r2SCAN ΔSCF on r2SCAN+rVV10 geometries predicts that a C atom (bonded to H and 2 O) of intact adsorbed HCOOH on clean InP(110) (adsorbed at a surface density of 0.68 × 10¹⁴ per cm²) (remark: not checked against measurements) has an initial-state effect on the carbon 1s binding-energy shift with respect to C bound to H and 2 O in gas-phase HCOOH of 1.19 eV.

harmonic transition-state theory on RPBE//rev-vdW-DF2 gives the reaction Al(EtCp)(CH3)2* → Al(EtCp)(CH3)* + CH3* on Al-terminated NiAl(100) a base-10 logarithm of the reactive sticking coefficient at 300 °C of -2.5.

r2SCAN meta-GGA gives cubic ZnS (F-43m) with Al/(Al+Zn) = 1.56% (4.0×10²⁰ cm⁻³) (periodic neutral impurities, r2SCAN lattice of the undoped host, spin-orbit coupling neglected) (remark: the same calculation in HSE06 missed its lab check) a height of the Fermi level above the valence band top of 3.419 eV, an optical band gap widening of 0.777 eV, an electron conductivity effective mass of 0.361 m_0 and an unscreened plasma energy ħω_p of 1.23 eV.

r2SCAN on r2SCAN+rVV10 geometries gives an N atom (bonded to 2 C and Zr, and to Hf of the surface; one of 2 alike) of intact adsorbed Zr(NMe2)4 on HfO2(-111) (monoclinic, clean surface) (adsorbed at a surface density of 0.76 × 10¹⁴ per cm²) a Bader charge on N in the ground state of -1.31 e, a Bader charge on N in the core-hole state, including the charge of the hole of -1.23 e, a ΔN_Bader of the adsorbate (core-hole state minus ground state, overestimates charge transfer) of 0.20 and a peak-to-peak variation of the initial-state nitrogen 1s shift among like atoms of 0.31 eV.

r2SCAN meta-GGA predicts that an O atom (bonded to 4 Zn; 3.37 Å from the defect) at an O vacancy (charge +2; the missing O was bonded to 4 Zn; nearest metals Zn at 2.3 Å, Zn at 2.4 Å, Zn at 2.6 Å, Zn at 3.3 Å and Zn at 3.4 Å) in a-Ga-Zn-O (cation ratio Ga:Zn = 1:5) (remark: such values missed their lab check; a learned potential made the glass; the sign means little, as η is near 1) has an electric quadrupole coupling constant C_Q of the O-17 nucleus of 3.45 MHz and a ηQ of 0.98.

LC-ωPBE-D3(BJ)/SMD//B3LYP-D4 predicts that the aqueous cleavage of the Si-Si bond of SiF2-Si on an edge of a ten-atom cage cut from silicon and capped with H, as on a (100) face (a cluster model of silicon) by NH2O⁻ (3 further explicit waters, etchant at 1 mol/L, associative path) (remark: this method missed its lab check; the change with temperature is unreliable) has a log10(k_Eyring/s⁻¹) per bond at 80 °C with 1 mol/L etchant of 6.9.

r2SCAN meta-GGA gives a Ga atom (bonded to 4 O; 3.08 Å from the defect) at interstitial H (charge +1; as a hydroxyl; nearest metals Ga at 2.6 Å, In at 2.7 Å, In at 2.8 Å, In at 2.8 Å and Ga at 3.1 Å) in a-In-Ga-O (cation ratio In:Ga = 2:1) (remark: not checked against measurements; a learned potential made the glass; without the cell's charged background, about 0.2 eV higher per unit of positive charge; with the core hole its sign may differ) a Ga 1s XPS binding energy shift (initial-state approximation) referenced to the mean of all Ga sites in the defect-free film of 0.10 eV and a change in the atom's initial-state Ga 1s binding energy on introducing the defect of 0.10 eV.

HSE06 (partly with r2SCAN force constants) + T-matrix and Boltzmann transport gives vanadium incorporated on the Zn sublattice in B4 zinc(II) oxide (charge state +1, 2 unpaired electrons, free-carrier scattering neglected, directionally averaged) (remark: the same calculation in r2SCAN missed its lab check on dopants that give free carriers; the defect's scattering is probably a little low; leaves out scattering by the defect's spin or reorientation) a lattice heat conductivity for 1 × 10¹⁷ defects per cubic centimetre at 300 K of 54.1 W m-1 K-1, a lattice component of the thermal conductivity at 300 K with 1 × 10¹⁸ defects per cm³ of 54.1 W m-1 K-1, a 300 K lattice thermal conductivity at a defect density of 1E19 cm-3 of 53.6 W m-1 K-1, a κ_latt(300 K) at a defect concentration of 1×10²⁰ cm⁻³ of 49.6 W m-1 K-1 and a lattice thermal conductivity (LTC) with 1 × 10^21 defects/cm^3 at T = 300 K of 33.3 W m-1 K-1.

ωB97M-V//r2SCAN+rVV10 gives the ligand transfer F* + SiHCl(CH3)2 → Cl* + SiHF(CH3)2, which hands Cl to a top In atom (originally bonded to 3 O and 3 F) on fluorinated bixbyite In2O3(111), F areal density 3.4 × 10¹⁴ cm⁻² (surface unit cell of 1.78 nm²) (remark: not checked against measurements; the reagent may bind far more strongly at the surface's O) a reactant adsorption energy before reaction (negative means binding) of -0.53 eV.

G0W0@ωB97X-D3(BJ)//ωB97X-D3(BJ) gives gaseous MoOS (name: oxosulfidomolybdenum) (remark: not checked against measurements) an electron binding energy of occupied level 7, numbered downward from the highest with degenerate levels taken together of 11.1 eV, an electron binding energy of occupied level 8, numbered downward from the highest with degenerate levels taken together of 13.0 eV, an electron binding energy of occupied level 9, numbered downward from the highest with degenerate levels taken together of 13.3 eV, an electron binding energy of occupied level 10, numbered downward from the highest with degenerate levels taken together of 13.6 eV, an electron binding energy of occupied level 11, numbered downward from the highest with degenerate levels taken together of 20.1 eV and an electron binding energy of occupied level 12, numbered downward from the highest with degenerate levels taken together of 27.9 eV.

r2SCAN+rVV10 on rev-vdW-DF2 geometries predicts that an ordered monolayer of the carboxylic acid C11H5F17O2 (R-COOH → RCOO* + ½ H2, R = 1H,1H,2H,2H-perfluorodecyl) on clean Ta-terminated θ-TaN(0001) (3.36 × 10¹⁴ molecules/cm², 1 per cell) (remark: not checked against measurements; the uncoated surface has a lower, rebuilt form; a carboxylate has bent over, and binds through its carbon too) has a grafting energy per molecule from the vapour onto the ungrafted surface (favourable when negative) of -4.62 eV.

LAK on r2SCAN geometries predicts that cubic BN (F-43m) doped with Si on 6.25% of the B sites (5.3×10²¹ cm⁻³) (periodic neutral impurities, r2SCAN lattice of the undoped host, spin-orbit coupling neglected) (remark: the same calculation in HSE06 missed its lab check) has an electron conductivity effective mass of 0.467 m_0 and an unscreened plasma energy ħω_p of 3.96 eV.

r2SCAN on HSE06 geometries gives Fe on Ga's site next to Mg on Ga's site in wurtzite GaN (P63mc) (charge -1, spin 5/2, about Cs symmetry, nucleus: Fe with 4 N at 1.92 to 1.98 Å, part of the defect and with the most spin) (remark: transition-metal guests' couplings missed their lab check; the orbital term is left out, and may be large) a ⁵⁷Fe isotropic HFC constant of -10.8 MHz and an anisotropic ⁵⁷Fe hyperfine coupling constant b (A∥ = a + 2b) of -0.15 MHz.

r2SCAN with a full core hole gives an O atom (neighbours Zn at 1.88 Å (which has 5 O), Zn at 1.90 Å (4 O), In at 2.05 Å (5 O)) in a-In-Zn-O (cation ratio In:Zn = 2:1) (defect-free, melt-quenched sample 8, broadened by 1 eV, energy scale aligned to the experimental peak of ZnO) (remark: such values missed their lab check; a learned potential made the glass) a 5th peak energy in O K-XANES (of 5 peaks) of 546.4 eV.

HSE06 hybrid DFT gives the point defect Hf_C in diamond (carbon) (charge +1, spin 1/2, about Cs symmetry, nucleus: Hf with 12 C at 1.89 to 2.66 Å, part of the defect, 1.89 Å from the atom with the most spin) (remark: hardly checked against measurements for such a metal; the orbital term is left out, and may be large; the isotropic part lacks core polarization) a ¹⁷⁷Hf principal hyperfine coupling constant (smallest in magnitude) of 18.1 MHz, a ¹⁷⁷Hf principal hyperfine coupling constant (middle by magnitude) of -69.6 MHz and a ¹⁷⁷Hf HFC principal value Aii (greatest in magnitude) of -88.0 MHz.

GGA-PBEsol gives a 6-atom Co cluster on bare rutile TiO2(110) (lowest form found, unreacted with the surface) (remark: the same calculation in r2SCAN+rVV10 missed its lab check; depends on the slab's thickness) a formation energy per atom with respect to bulk metal of 1.73 eV and an average energy per atom needed to remove all atoms of the cluster from the surface to vacuum as free atoms of 4.09 eV.

HSE06 on r2SCAN geometries gives AlP (F-43m) with Zn on 6.25% of the Al sites (1.5×10²¹ cm⁻³) (periodic array of neutral dopants, at the undoped r2SCAN lattice, no spin-orbit coupling) (remark: not checked against measurements) an Ev(doped) − Ev(undoped) for the lowest sublevel of the split edge of -0.595 eV, a spectral weight of the lowest VBM-derived level of 7 %, a doping-induced shift of the second-lowest sublevel of the split valence band edge of 0.194 eV and a VBM spectral weight (second split component from the bottom) of 91 %.

r2SCAN meta-GGA predicts that a Si dangling bond (two C, one N back bonds) with the Si exchanged for B, near the nitrided SiO2–4H-SiC(11-20) interface (depth 0.7 Å in 4H-SiC, interface 2) (remark: one site in one model; shallow levels aren't counted) has a stable charge state across the 4H-SiC band gap of 0.00 e.

G0W0@ωB97X-D3(BJ)//ωB97X-D3(BJ) gives gaseous MoO2Cl2(OMe2) (name: dichloro(dimethyl ether)dioxomolybdenum) (remark: not checked against measurements) an electron binding energy of occupied level 7, numbered downward from the highest with degenerate levels taken together of 12.8 eV, an electron binding energy of occupied level 8, numbered downward from the highest with degenerate levels taken together of 13.8 eV, an electron binding energy of occupied level 9, numbered downward from the highest with degenerate levels taken together of 14.3 eV, an electron binding energy of occupied level 10, numbered downward from the highest with degenerate levels taken together of 14.3 eV, an electron binding energy of occupied level 11, numbered downward from the highest with degenerate levels taken together of 14.6 eV and an electron binding energy of occupied level 12, numbered downward from the highest with degenerate levels taken together of 14.6 eV.

r2SCAN meta-GGA gives Cd on Si's site at the perfect 60° dislocation in Si (Fd-3m) (Burgers vector 1/2⟨110⟩, line along ⟨110⟩, glide plane (111), core structure: glide set, with a 5/7 ring and its core atoms paired along the line, one defect per 15.4 Å of line) a nearest-neighbour distance of Cd in the bulk, charge state -1 of 2.48 angstrom, a net charge on the cadmium atom from Löwdin population analysis, for the bulk defect with total charge -1 of 1.28 e and a m_Hirshfeld(Cd) in the bulk, q = -1 of 0.14 μ_B.

r2SCAN with semicore states gives an O atom (bonded to 4 Zn at 1.93 to 2.06 Å) in amorphous indium gallium zinc oxide with an atomic ratio of In:Ga:Zn = 1:3:6 (pristine structure from quench run 8) (remark: such values missed their lab check; a learned potential made the glass) an electric quadrupole coupling constant C_Q of the O-17 nucleus of 1.92 MHz.

r2SCAN meta-GGA gives a Ga atom (neighbours O at 1.81, 1.88, 2.14 and 2.14 Å; H at 1.65 Å; nearest metal Zn at 2.94 Å; 1.65 Å from the defect) at an O vacancy holding one H (charge +1; as H on metal; the missing O was bonded to 2 In, 1 Ga and 1 Zn; nearest metals Ga at 1.7 Å, In at 2.2 Å, In at 2.5 Å, Zn at 2.5 Å and Ga at 3.2 Å) in amorphous indium gallium zinc oxide with an atomic ratio of In:Ga:Zn = 2:1:3 (remark: not checked against measurements; a learned potential made the glass; without the cell's charged background, about 0.2 eV higher per unit of positive charge; with the core hole its sign may differ) a Ga 1s XPS binding energy shift (initial-state approximation) referenced to the mean of all Ga sites in the defect-free film of 0.43 eV and a change in the atom's initial-state Ga 1s binding energy on introducing the defect of 0.39 eV.

HSE06-D3(BJ)//r2SCAN+rVV10 predicts that the reaction O-H* + Ta(NMe2)5 → O-Ta(NMe2)4* + HNMe2 (first ligand exchange) on amorphous InGaZnO4 with 6.9 OH/nm² (surface cell area 1.16 nm²) (remark: not checked against measurements; one patch of a glass that a learned potential made) has a reactant adsorption energy (negative if bound) of -1.73 eV.

harmonic transition-state theory on RPBE//rev-vdW-DF2 predicts that the reaction Ru(Me-amd)2(CO)2* → Ru(Me-amd)(CO)2* + Me-amd* on Ru(10-15) precovered with 1.8 Me-amd per nm² (1.69 nm² cell, Me-amd: N,N'-dimethylacetamidinate) (remark: the barrier may be far too high, as the path may not begin at the reactant's lowest pose; may be too fast, as any rise to the separated fragments isn't counted) has a log10 of the probability of reaction per impinging gas molecule at 300 °C, provided the layer does not block it of -21.6.

HSE06 hybrid DFT gives the point defect Y_Zr in zircon (ZrSiO4) (total magnetization (μB): 1 for q = 0, 0 for q = -1) (remark: depends on the cell's size) a (0/1-) acceptor level above the valence band of 0.30 eV and a (0/1-) acceptor level below the conduction band of 6.16 eV.

PBEsol on HSE06 geometries gives the point defect Co_Hf in hafnium orthosilicate (HfSiO4) (I4_1/amd) (charge -2, spin 3/2, about Cs symmetry, nucleus: O with 1 Si at 1.60 Å, 1 Co at 2.05 Å and 1 Hf at 2.16 Å, 2.05 Å from the atom with the most spin) (remark: the sign means little, as η is near 1) a ¹⁷O NQCC of 2.70 MHz.

HISS gives a •N≡Ga3 dangling bond with an added F, near the interface of Al2O3 on Al0.25Ga0.75N(0001) (N-face Al0.25Ga0.75N(000-1)/Al2O3, interface no. 2, 1.2 Å on the Al0.25Ga0.75N side) (remark: one site in one model; the site was built around H, so may be tight; a lower structure may be missing; the passivant doesn't stay bonded at the defect; the defect moves or rebonds away from this site; its depth differs with its charge; not checked against measurements) a F binding energy at fixed charge state q = -1 (free-atom reference, positive = bound) of 3.11 eV, a F removal energy referenced to the free atom at EF = (Ec + Ev)/2 of Al0.25Ga0.75N (positive if bound) of 3.11 eV and a F removal energy referenced to the free atom at EF = Ev + Eg of Al0.25Ga0.75N (positive if bound) of 5.28 eV.

r2SCAN+rVV10 predicts that P substituting for Si at the coincidence interface of Pnma NiSi(010) with two sheets of graphene (one solute atom per 1.13 nm², matched at 4:21 surface cells, rotated by 12.6°, graphene strained by 2.4% and 1%) (remark: not checked against measurements; an idealized interface, with no sites tried inside the graphene) has an E_seg^FS, substitutional solute from bulk NiSi to the NiSi fracture surface (negative = bound) of -0.71 eV.

r2SCAN meta-GGA gives a free-standing (110) nanofilm (thickness 1.17 nm) of niobium metal (Nb) (Im-3m) (5 atomic planes, ordered array of 6.4 N adatoms per nm² on the upper surface) (remark: not checked against measurements; magnetic here, unlike the bulk, perhaps spuriously) an adsorption energy per N atom relative to ½ N2 (negative = bound, no ZPE) of -2.00 eV.

r2SCAN-D4//ωB97X-D3(BJ) predicts that the reaction AsH2(NiPr2)(g) + e⁻ → AsH2⁻(g) + NiPr2(g) (remark: not checked against measurements) has a thermochemical reaction threshold ΔE(0 K) of 0.74 eV.

r2SCAN meta-GGA gives Zn2SnO4 (P4122) with Al at 3.1×10²¹ cm⁻³ on 12.5% of Zn sites (neutral charge state, periodic dopant images, 6 O nearest neighbours, cell held at the pristine r2SCAN lattice) (remark: not checked against measurements) a difference in Fermi level depth in the conduction band (with SOC minus without, undoped host, rigid bands, equal electron count) of -0.001 eV.

r2SCAN + one-dimensional multiphonon theory with HSE06 coupling gives the point defect Sr_Hf in HZO (HfZrO4) (Pc) (total magnetization (μB): 1 for q = +1, 0 for q = 0) (remark: the same atoms are lower as another defect; the host also self-traps holes; from an extrapolated curve; such values missed their lab check badly, and real capture can be far faster) a σp (direct multiphonon, 300 K, q = 0) of 9.6e-18 cm².